Calculated properties

[DFT (r2SCAN)] Rh4Pt4In (I4/mmm): unscreened intraband plasma energy = 5.20 eV, smallest principal value of unscreened ħω_p = 5.09 eV, negative of the ratio of the real to the imaginary part of the permittivity at 633 nm = 0.71, solar energy absorption of an opaque layer = 24 %, daylight transmittance of a 10 nm film = 16 %, spectral width of the hyperbolic regime = 0.00 eV
[DFT (r2SCAN)] Mg6Zn5Sn (Immm): unscreened intraband plasma energy = 8.10 eV, smallest principal value of unscreened ħω_p = 7.68 eV, energy of the lowest-lying plasmon = 12.09 eV, negative of the ratio of the real to the imaginary part of the permittivity at 633 nm = 0.85, solar energy absorption of an opaque layer = 16 %, daylight transmittance of a 10 nm film = 15 %
[DFT (r2SCAN)] TaNi4Pt (F-43m): unscreened intraband plasma energy = 3.27 eV, energy of the lowest-lying plasmon = 17.33 eV, negative of the ratio of the real to the imaginary part of the permittivity at 633 nm = 0.18, solar energy absorption of an opaque layer = 36 %, daylight transmittance of a 10 nm film = 20 %, interband ε2 averaged over 800–2500 nm = 67
[DFT (r2SCAN)] CaPd4Si3 (P4/mmm): unscreened intraband plasma energy = 4.90 eV, smallest principal value of unscreened ħω_p = 3.77 eV, energy of the lowest-lying plasmon = 13.46 eV, negative of the ratio of the real to the imaginary part of the permittivity at 633 nm = 0.84, solar energy absorption of an opaque layer = 33 %, daylight transmittance of a 10 nm film = 36 %
[DFT (r2SCAN)] In2GaSn3 (Cmmm): unscreened intraband plasma energy = 8.85 eV, smallest principal value of unscreened ħω_p = 7.66 eV, energy of the lowest-lying plasmon = 12.62 eV, negative of the ratio of the real to the imaginary part of the permittivity at 633 nm = 1.8, solar energy absorption of an opaque layer = 11 %, daylight transmittance of a 10 nm film = 10 %
[DFT (r2SCAN)] Nb3VSn2C2 (P3m1): unscreened intraband plasma energy = 5.04 eV, smallest principal value of unscreened ħω_p = 3.56 eV, energy of the lowest-lying plasmon = 18.08 eV, negative of the ratio of the real to the imaginary part of the permittivity at 633 nm = 0.07, solar energy absorption of an opaque layer = 41 %, daylight transmittance of a 10 nm film = 30 %
[DFT (r2SCAN)] Ta5NbC4 (C2/m): unscreened intraband plasma energy = 3.38 eV, smallest principal value of unscreened ħω_p = 2.52 eV, energy of the lowest-lying plasmon = 23.12 eV, solar energy absorption of an opaque layer = 45 %, daylight transmittance of a 10 nm film = 21 %, spectral width of the hyperbolic regime = 0.00 eV
[DFT (r2SCAN)] IrCuZn2 (P4/mmm): unscreened intraband plasma energy = 5.55 eV, smallest principal value of unscreened ħω_p = 5.03 eV, energy of the lowest-lying plasmon = 15.41 eV, negative of the ratio of the real to the imaginary part of the permittivity at 633 nm = 0.02, solar energy absorption of an opaque layer = 40 %, daylight transmittance of a 10 nm film = 30 %
[r2SCAN+rVV10] Y4SiBiSe2 (P2/m): unscreened intraband plasma energy = 3.59 eV, smallest principal value of unscreened ħω_p = 3.38 eV, energy of the lowest-lying plasmon = 0.92 eV, width of the transparent region above the plasmon frequency = 0.03 eV, solar energy absorption of an opaque layer = 62 %, daylight transmittance of a 10 nm film = 41 %
[DFT (r2SCAN)] Ta2NbIr (P42/mmc): unscreened intraband plasma energy = 3.97 eV, energy of the lowest-lying plasmon = 23.05 eV, solar energy absorption of an opaque layer = 36 %, daylight transmittance of a 10 nm film = 11 %, spectral width of the hyperbolic regime = 0.00 eV, interband ε2 averaged over 800–2500 nm = 56
[DFT (r2SCAN)] BaMg9Zn2 (I41/amd): unscreened intraband plasma energy = 3.05 eV, smallest principal value of unscreened ħω_p = 2.71 eV, energy of the lowest-lying plasmon = 10.30 eV, negative of the ratio of the real to the imaginary part of the permittivity at 633 nm = 0.97, solar energy absorption of an opaque layer = 24 %, daylight transmittance of a 10 nm film = 18 %
[DFT (r2SCAN)] Ti3Zn2Al4 (C2/m): unscreened intraband plasma energy = 3.49 eV, smallest principal value of unscreened ħω_p = 2.05 eV, energy of the lowest-lying plasmon = 16.20 eV, solar energy absorption of an opaque layer = 49 %, daylight transmittance of a 10 nm film = 31 %, spectral width of the hyperbolic regime = 0.00 eV
[r2SCAN+rVV10] Ba2PdSn (R3m): unscreened intraband plasma energy = 2.50 eV, smallest principal value of unscreened ħω_p = 1.58 eV, energy of the lowest-lying plasmon = 8.63 eV, negative of the ratio of the real to the imaginary part of the permittivity at 633 nm = 0.47, solar energy absorption of an opaque layer = 51 %, daylight transmittance of a 10 nm film = 56 %
[DFT (r2SCAN)] Pd5CuP (P4/mmm): unscreened intraband plasma energy = 5.15 eV, negative of the ratio of the real to the imaginary part of the permittivity at 633 nm = 0.28, solar energy absorption of an opaque layer = 37 %, daylight transmittance of a 10 nm film = 27 %, spectral width of the hyperbolic regime = 0.00 eV, interband ε2 averaged over 800–2500 nm = 36
[DFT (r2SCAN)] ScMoGa (Imma): unscreened intraband plasma energy = 4.02 eV, smallest principal value of unscreened ħω_p = 3.11 eV, energy of the lowest-lying plasmon = 17.61 eV, solar energy absorption of an opaque layer = 41 %, daylight transmittance of a 10 nm film = 21 %, spectral width of the hyperbolic regime = 0.00 eV
[DFT (r2SCAN)] Hf4ZnGa10Al (P4mm): unscreened intraband plasma energy = 4.63 eV, smallest principal value of unscreened ħω_p = 3.23 eV, energy of the lowest-lying plasmon = 15.28 eV, solar energy absorption of an opaque layer = 40 %, daylight transmittance of a 10 nm film = 12 %, spectral width of the hyperbolic regime = 0.00 eV